Simulation summary

Calculations on the reaction O-H* + SiMe3(NMe2) → O-SiMe3* + HNMe2 (first ligand exchange) on Si0.5Ge0.5(100), with OH on each dimer's Si and H on its Ge, on alternate sides of the row (1.22 nm² cell) with r²SCAN+rVV10 (remark: one random arrangement of the alloy) yield a ZPE shift of the forward reaction barrier, from the adsorbed state of 0.05 eV, a difference in zero-point energy between the transition state and the separated reactants of 0.05 eV, a zero-point energy correction to the adsorption energy before reaction of 0.00 eV and a ZPE(separated products) − ZPE(separated reactants) of 0.07 eV. With r²SCAN+rVV10, we obtain for the etch step (*O)Si(OH)3 + H2O(g) → *OH + Si(OH)4(g) (H2O breaking the last Si-O back bond; once the site has reacted with 1 H2O) on amorphous SiO2 with a surface OH concentration of 4.1 × 10¹⁴ cm⁻² (four-coordinate silicon site, initial bond distances to oxygen 1.61, 1.62, 1.63 and 1.64 Å, 1.45 nm² cell) (remark: one patch of a glass that a learned potential made; one site of one small amorphous model; the surface is metastable, as it has a lower form) a difference in zero-point energy between the transition state and the adsorbed state (TS minus adsorbed) of -0.10 eV, a ΔZPE‡ (separated reactants → TS) of 0.01 eV, a zero-point correction to the adsorption energy before reaction of 0.11 eV and a ZPVE correction to ΔE_rxn (separated products relative to separated reactants) of 0.00 eV. With r²SCAN+rVV10, we obtain for the reaction SnH2* → Sn* + H2(g) (elimination from an adsorbed fragment; the group's H leaves with one of its own H atoms) bridging neighbouring atoms of two dimers in one row (Si and Si) on otherwise bare Si(001)-(2×1) (A = 2.36 nm² per surface cell) a ΔZPE‡ of -0.10 eV. With r²SCAN+rVV10, we obtain for the reaction GeH4(g) → GeH3* + H* (dissociative adsorption) at the two atoms of one dimer (bare Si and bare Si) on clean Si(001)-(2×1) with a subsurface C atom under the reaction site (A = 2.36 nm² per surface cell) a ZPE shift of the forward reaction barrier, from the adsorbed state of -0.01 eV, a difference in zero-point energy between the transition state and the separated reactants of 0.00 eV, a zero-point energy correction to the adsorption energy before reaction of 0.01 eV and a change in the product's energy relative to the separated reactants on including ZPE of 0.06 eV. With r²SCAN+rVV10, we obtain for the reaction HfCl4 → HfCl3* + Cl* (dissociative adsorption) on bare hexagonal La2O3(0001) (A = 1.20 nm² per surface cell) (remark: the saddle may be that of another motion) a ZPE shift of the forward reaction barrier, from the adsorbed state of 0.00 eV and a difference in zero-point energy between the transition state and the separated reactants of 0.05 eV. With r²SCAN+rVV10, we obtain for the etch step ClF3(g) → ClF2 (on 1 O) + F (on 1 Mo) (ClF3 breaking its Cl-F bond) on bare (010) face of alpha-phase MoO3 (surface area of 1.29 nm² per cell) (remark: the slab may be too thin) a difference in zero-point energy between the transition state and the adsorbed state (TS minus adsorbed) of 0.00 eV, a ΔZPE‡ (separated reactants → TS) of 0.03 eV, a zero-point correction to the adsorption energy before reaction of 0.02 eV and a zero-point correction to ΔEr, infinitely separated reactants to product of 0.03 eV. Calculations on the etch step (*Ge)GeF3 + HF(g) → *GeH + GeF4(g) (HF breaking the last Ge-Ge back bond; once the site has reacted with 2 HF) on dimerized Ge(100)-(2×1) with one terminal Ge-H bond per dimer atom (simulation cell of 1.28 nm²) with r²SCAN+rVV10 yield a zero-point energy term ΔZPE in the reaction barrier from the adsorbed state of -0.15 eV, a zero-point correction to the barrier measured from the separated reactants of -0.08 eV and a ZPE correction to the reactant adsorption energy of 0.08 eV. Calculations on the reaction SiH4(g) + H* → SiH3* + H2(g) (exchange with a surface group; the molecule's H atom bonds to the surface group's H atom, and the rest of the molecule stays on the surface) at a surface P atom on H-covered In0.5Ga0.5P(001)-2×2 (one H on each dimer, 1.28 nm² cell) with r²SCAN+rVV10 (remark: one random arrangement of the alloy) yield a ZPE shift of the forward reaction barrier, from the adsorbed state of -0.04 eV, a difference in zero-point energy between the transition state and the separated reactants of -0.01 eV, a zero-point energy correction to the adsorption energy before reaction of 0.04 eV and a ZPE(separated products) − ZPE(separated reactants) of -0.12 eV. With r²SCAN+rVV10, we obtain for the reaction NH3(g) → NH2* + H* (dissociative adsorption; NH2 goes to the In atom and H to the N atom) at two bonded surface atoms (bare In and bare N) on clean InN (10-10) facet (A = 1.61 nm² per surface cell) a ZPE shift of the forward reaction barrier, from the adsorbed state of -0.14 eV, a difference in zero-point energy between the transition state and the separated reactants of -0.04 eV, a zero-point energy correction to the adsorption energy before reaction of 0.10 eV and a change in the product's energy relative to the separated reactants on including ZPE of 0.09 eV. Calculations on the etch step CF4(g) → CF3 (on 1 O) + F (on 1 Hf) (CF4 breaking its C-F bond) on adsorbate-free amorphous HfO2 (surface area of 1.19 nm² per cell) with r²SCAN+rVV10 (remark: one patch of a glass that a learned potential made) yield a difference in zero-point energy between the transition state and the adsorbed state (TS minus adsorbed) of -0.03 eV, a ΔZPE‡ (separated reactants → TS) of -0.01 eV, a zero-point correction to the adsorption energy before reaction of 0.02 eV and a zero-point correction to ΔEr, infinitely separated reactants to product of 0.03 eV. With r²SCAN+rVV10, we obtain for the etch step (*N)2(*NH)Si(OH) + HCl(g) → (*N)(*NH)SiCl(OH) + *NH (HCl breaking the Si-N back bond (to *N)) on β-Si3N4(0001) with 6.0 OH and 6.0 NH per nm² (1.50 nm² cell) (remark: the surface is metastable, as it has a lower form) a zero-point energy term ΔZPE in the reaction barrier from the adsorbed state of -0.05 eV, a zero-point correction to the barrier measured from the separated reactants of 0.00 eV, a ZPE correction to the reactant adsorption energy of 0.04 eV and a zero-point term in the energy of reaction, referenced to the separated reactants of 0.13 eV. Calculations on the ligand transfer F* + SiCl(CH3)3 → Cl* + SiF(CH3)3, which hands Cl to a top Zr atom (originally bonded to 6 F) on (100) surface of β-ZrF4 (surface area of 1.54 nm² per cell) with r²SCAN+rVV10 yield a difference in zero-point energy between the transition state and the adsorbed state (TS minus adsorbed) of -0.02 eV, a ΔZPE‡ (separated reactants → TS) of -0.01 eV, a zero-point correction to the adsorption energy before reaction of 0.01 eV and a ZPVE correction to ΔE_rxn (separated products relative to separated reactants) of 0.01 eV. Calculations on the reaction HfCl4 → HfCl3* + Cl* (dissociative adsorption) on α-Al2O3(0001) with no adsorbates (A = 1.37 nm² per surface cell) with r²SCAN+rVV10 yield a ZPE shift of the forward reaction barrier, from the adsorbed state of -0.02 eV, a difference in zero-point energy between the transition state and the separated reactants of 0.02 eV, a zero-point energy correction to the adsorption energy before reaction of 0.04 eV and a change in the product's energy relative to the separated reactants on including ZPE of 0.02 eV.